{"compound": "ZrO2:Sn (Pca2₁, Sn on 6.25% of cation sites)", "system": "zero stress, single Zr30Sn2O64 SQS, lowest-energy unconstrained switching path found, 32 f.u. reversed", "method": "GGA-PBEsol", "remark": "not checked against measurements; the saddle is unconfirmed", "polarization switching barrier [meV per formula unit]": 34.3}
{"compound": "bare (110)-oriented tungsten surface", "system": "N atom (bonded to 2 C, and to W of the surface) of intact adsorbed pyridine, adsorbed at an areal density of 0.88/nm²", "method": "RPBE ΔSCF on r²SCAN+rVV10 geometries", "remark": "its lab check passed, but had no case like this", "nitrogen 1s electron binding energy below the Fermi level after calibration against a single experimental peak [eV]": 398.03}
{"compound": "aqueous Si-Ge scission with F⁻ as the etching species (SiH2F-GeH3 cluster for SiGe)", "system": "3 extra explicit H2O, [etchant] = 1 M, associative pathway", "method": "B3LYP-D4/C-PCM", "remark": "this method missed its lab check; ωB97M-V's barriers for Ge and SiGe are far above those from measured etch rates", "ΔG at 25 °C from the lower to the upper of the two points defining the ωB97M-V barrier [kJ mol⁻¹]": 60.4}
{"compound": "gas-phase reaction SiHMe3 + H2O → SiHMe2(OH) + CH4", "method": "transition-state theory on r²SCAN-D4//PBE0-D3(BJ)", "remark": "not checked against measurements; the barrier from the reactants' complex may be much higher", "decadic logarithm of the rate per molecule (s⁻¹) at T = 200 °C with 100 Pa of the co-reactant": -16.9, "decadic logarithm of the rate per molecule (s⁻¹) at T = 300 °C with 100 Pa of the co-reactant": -13.4, "decadic logarithm of the rate per molecule (s⁻¹) at T = 400 °C with 100 Pa of the co-reactant": -11.0}